{"formula": "amorphous InGaZnO4", "case": "O atom (bonded to 1 In and 2 Ga; 3.12 Å from the defect) at an O vacancy (charge 0; the missing O was bonded to 1 In, 1 Ga and 2 Zn; nearest metals Ga at 1.7 Å, Zn at 1.8 Å, Zn at 2.3 Å, In at 2.4 Å and Zn at 3.2 Å)", "xc": "HSE06 on r2SCAN geometries", "remark": "such values missed their lab check; a learned potential made the glass", "quadrupole coupling C_Q of ¹⁷O [MHz]": 6.36}
{"formula": "amorphous In-Ga-Zn oxide (In:Ga:Zn = 3:1:2)", "case": "O atom (bonded to 2 In and 1 Zn; to 3 In and 1 Zn without the defect; 3.16 Å from the defect) at interstitial H (charge -1; as a hydroxyl; nearest metals Zn at 2.5 Å, Ga at 2.6 Å, Zn at 2.6 Å, Zn at 2.6 Å and In at 2.7 Å)", "xc": "HSE06 on r2SCAN geometries", "remark": "such values missed their lab check; a learned potential made the glass; it may ionize in a larger cell; metals trap two of the electrons, and in HSE06 such forms are almost never as stable as charge +1; includes a lasting rearrangement of the glass", "quadrupole coupling C_Q of ¹⁷O [MHz]": 6.03}
{"formula": "In-Zn-O in the amorphous phase (In:Zn at. ratio 1:1)", "case": "O atom (bonded to 1 In and 3 Zn; 2.95 Å from the defect) at interstitial H (charge -1; as a hydroxyl; nearest metals In at 2.3 Å, In at 2.7 Å, Zn at 2.8 Å, In at 2.8 Å and Zn at 3.0 Å)", "xc": "LAK on r2SCAN geometries", "remark": "such values missed their lab check; a learned potential made the glass; it may ionize in a larger cell; metals trap two of the electrons, and in HSE06 such forms are almost never as stable as charge +1; includes a lasting rearrangement of the glass", "quadrupole coupling C_Q of ¹⁷O [MHz]": 1.33}
{"formula": "amorphous In-Ga-Zn oxide (In:Ga:Zn = 2:1:2)", "case": "O atom (bonded to 2 In, 1 Ga and 1 Zn; 3.55 Å from the defect) at interstitial H (charge +1; as a hydroxyl; nearest metals Ga at 2.3 Å, Ga at 2.3 Å, Zn at 2.7 Å, In at 2.8 Å and Zn at 3.0 Å)", "xc": "r2SCAN meta-GGA", "remark": "such values missed their lab check; a learned potential made the glass", "quadrupole coupling C_Q of ¹⁷O [MHz]": 2.78, "field-gradient asymmetry η": 0.68}
{"formula": "amorphous In-Ga-Zn-O (In:Ga:Zn = 4:2:3)", "case": "O atom (bonded to 2 In and 1 Zn; to 2 In and 2 Zn without the defect; 3.93 Å from the defect) at interstitial H (charge -1; as a hydroxyl; nearest metals Zn at 2.3 Å, Zn at 2.3 Å, Zn at 2.5 Å, In at 2.7 Å and In at 3.1 Å)", "xc": "LAK on r2SCAN geometries", "remark": "such values missed their lab check; a learned potential made the glass; it may ionize in a larger cell; metals trap two of the electrons, and in HSE06 such forms are almost never as stable as charge +1", "quadrupole coupling C_Q of ¹⁷O [MHz]": 4.57}
{"formula": "amorphous In-Ga-Zn-O (In:Ga:Zn = 5:1:6)", "case": "O atom (bonded to 1 In and 3 Zn; 2.87 Å from the defect) at interstitial H (charge -1; as a hydroxyl; nearest metals In at 2.2 Å, Zn at 2.4 Å, Zn at 2.5 Å, In at 2.5 Å and In at 2.9 Å)", "xc": "HSE06 on r2SCAN geometries", "remark": "such values missed their lab check; a learned potential made the glass; metals trap two of the electrons, and in HSE06 such forms are almost never as stable as charge +1; includes a lasting rearrangement of the glass", "quadrupole coupling C_Q of ¹⁷O [MHz]": 2.44}
{"formula": "amorphous In-Ga-Zn oxide (In:Ga:Zn = 3:1:1)", "case": "O atom (bonded to 2 In and 2 Ga; 3.41 Å from the defect) at interstitial H (charge +1; as a hydroxyl; nearest metals Ga at 2.5 Å, Zn at 2.6 Å, In at 2.7 Å, In at 2.9 Å and In at 3.1 Å)", "xc": "HSE06 on r2SCAN geometries", "remark": "such values missed their lab check; a learned potential made the glass", "quadrupole coupling C_Q of ¹⁷O [MHz]": 1.14}
{"formula": "In-Zn-O in the amorphous phase (In:Zn at. ratio 5:1)", "case": "O atom (bonded to 4 In; 3.04 Å from the defect) at an O vacancy holding one H (charge +1; as H on metal; the missing O was bonded to 3 In; nearest metals In at 2.1 Å, In at 2.3 Å, In at 2.5 Å, In at 3.1 Å and In at 3.2 Å)", "xc": "LAK on r2SCAN geometries", "remark": "such values missed their lab check; a learned potential made the glass", "quadrupole coupling C_Q of ¹⁷O [MHz]": -1.89}
{"formula": "amorphous In2O3", "case": "O atom (bonded to 4 In at 2.05 to 2.35 Å), defect-free, quenched sample 2", "xc": "HSE06 on r2SCAN geometries", "remark": "such values missed their lab check; a learned potential made the glass", "quadrupole coupling C_Q of ¹⁷O [MHz]": -2.56}
{"formula": "amorphous In-Ga-Zn oxide (In:Ga:Zn = 5:1:3)", "case": "O atom (bonded to 3 In; 3.28 Å from the defect) at an O vacancy (charge 0; the missing O was bonded to 2 In, 1 Ga and 1 Zn; nearest metals In at 1.6 Å, In at 2.0 Å, Zn at 2.5 Å, Ga at 2.8 Å and Zn at 3.6 Å)", "xc": "LAK on r2SCAN geometries", "remark": "such values missed their lab check; a learned potential made the glass", "quadrupole coupling C_Q of ¹⁷O [MHz]": 4.21}
{"formula": "In-Ga-O in the amorphous phase (In:Ga at. ratio 3:1)", "case": "O atom (bonded to 2 In and 1 Ga; 3.05 Å from the defect) at an O vacancy holding two H (charge +2; as one H on metal and a hydroxyl; the missing O was bonded to 1 In and 2 Ga; nearest metals Ga at 1.7 Å, Ga at 2.2 Å, In at 2.4 Å, In at 3.2 Å and Ga at 3.4 Å)", "xc": "LAK on r2SCAN geometries", "remark": "such values missed their lab check; a learned potential made the glass; includes a lasting rearrangement of the glass", "quadrupole coupling C_Q of ¹⁷O [MHz]": 4.12}
{"formula": "amorphous In-Ga-Zn-O (In:Ga:Zn = 2:1:3)", "case": "O atom (bonded to 2 Ga and 2 Zn at 1.84 to 2.08 Å), defect-free, quenched sample 1", "xc": "r2SCAN with semicore states", "remark": "such values missed their lab check; a learned potential made the glass", "quadrupole coupling C_Q of ¹⁷O [MHz]": 1.99}
{"formula": "amorphous In-Ga-Zn-O (In:Ga:Zn = 2:2:1)", "case": "O atom (bonded to 1 In and 2 Ga at 1.84 to 2.19 Å), defect-free, quenched sample 5", "xc": "LAK on r2SCAN geometries", "remark": "such values missed their lab check; a learned potential made the glass", "quadrupole coupling C_Q of ¹⁷O [MHz]": 4.98}
{"formula": "amorphous In-Ga-Zn-O (In:Ga:Zn = 10:1:1)", "case": "O atom (bonded to 4 In at 2.12 to 2.24 Å), defect-free, quenched sample 1", "xc": "r2SCAN meta-GGA", "remark": "such values missed their lab check; a learned potential made the glass", "quadrupole coupling C_Q of ¹⁷O [MHz]": -1.72, "field-gradient asymmetry η": 0.79}
{"formula": "amorphous In-Ga-Zn-O (In:Ga:Zn = 1:1:2)", "case": "O atom (bonded to 2 In and 2 Zn; to 2 In and 1 Zn without the defect; 3.01 Å from the defect) at interstitial H (charge -1; as a hydroxyl; nearest metals Ga at 2.5 Å, In at 2.7 Å, Ga at 2.8 Å, In at 3.0 Å and Zn at 3.1 Å)", "xc": "HSE06 on r2SCAN geometries", "remark": "such values missed their lab check; a learned potential made the glass; the structure isn't a minimum in HSE06; metals trap two of the electrons, and in HSE06 such forms are almost never as stable as charge +1; includes a lasting rearrangement of the glass", "quadrupole coupling C_Q of ¹⁷O [MHz]": 2.62}
{"formula": "amorphous Ga2O3", "case": "O atom (bonded to 3 Ga; 3.78 Å from the defect) at an O vacancy holding one H (charge +1; as H on metal; the missing O was bonded to 3 Ga; nearest metals Ga at 1.8 Å, Ga at 2.0 Å, Ga at 2.9 Å, Ga at 3.0 Å and Ga at 3.4 Å)", "xc": "r2SCAN meta-GGA", "remark": "such values missed their lab check; a learned potential made the glass", "quadrupole coupling C_Q of ¹⁷O [MHz]": 4.47, "field-gradient asymmetry η": 0.77}